| formula | symmetry | system | method | remark | result |
|---|---|---|---|---|---|
| Cs2CuAuBr6 | I4/mmm | (100) surface, 11.3 Å film | PBEsol | - | electron affinity 5.26 eV |
| BiSn2Ga2 | I4/mmm | - | r2SCAN | - | density of states within about 0.4 eV of the Fermi level 0.521 states/eV per atom |
| CoNbHfSi2 | C2/m | - | HSE06 | - | density of states within about 0.2 eV of the Fermi level 0.383 states/eV per atom |
| Co6Ti2B | Fm-3m | Ru_Co defect, sublattice concentration 1/24 | MACE-MPA-0 (machine-learned potential) | - | substitution energy 0.22 eV |
| C14 Co2Ta | - | - | r2SCAN+rVV10 | - | density of states within about 0.4 eV of the Fermi level 1.236 states/eV per atom; spin polarisation near the Fermi level -15.69 %; largest spin moment on one atom 1.690 μB |
| Co2RuGeSi2 | P4mm | - | PBEsol | - | formation energy -0.42 eV per atom |
| TiHf4SSe9 | Cm | - | r2SCAN+rVV10 | doubtful | electron effective mass 0.62 electron masses |
| AuNiPd2 | P4/mmm | Li_Au defect, sublattice concentration 1/8 | PBEsol | doubtful: the average over energy may be far from the value at the Fermi level itself, and can even change the other way | spin polarisation near the Fermi level -48.31 % |
| B2 nickel monoaluminide | - | vanadium substitutional on Al, sublattice concentration 1/16 | r2SCAN | - | density of states within about 0.4 eV of the Fermi level 0.482 states/eV per atom; spin polarisation near the Fermi level -1.96 %; net spin moment of the cell 1.914 μB; largest spin moment on one atom 1.074 μB |
| titanite-type CaGe2O5 | C2/c | Se substituting for Ge (6-fold site), 1 in 8 | r2SCAN+D3(BJ)-ATM | - | calculated widest gap near the Fermi level 3.092 eV; calculated gap between filled and empty levels 3.092 eV |
| Sr3NbAl2O9 | P-3m1 | neutral Nb-on-Al antisite, 45-atom cell | r2SCAN+SOC | - | density of states within about 0.4 eV of the Fermi level 0.241 states/eV per atom |
| Rh3W (1 0 0) surface | I4/mmm | slab thickness = 3.8 Å | r2SCAN | - | work function 4.75 eV |
| SnZrS3 | Pnma | (010) surface, 3.7 Å film | HSE06 | - | surface energy 0.30 J/m² |
| NiCo5Mn6 (0 0 1) surface | Immm | slab thickness = 6.0 Å | HISS | doubtful: it includes the strain energy of another functional's geometry | surface energy 0.87 J/m² |
| Cu4Ni3Co3 | P3m1 | - | BEEF-vdW | doubtful: it includes the strain energy of another functional's geometry | formation energy 0.04 eV per atom |
| LaCo2 | P6/mmm | (11-20) surface, 3.9 Å film | AM05 | - | density of states within about 0.2 eV of the Fermi level 1.705 states/eV per atom; spin polarisation near the Fermi level -65.92 %; largest spin moment on one atom 1.261 μB |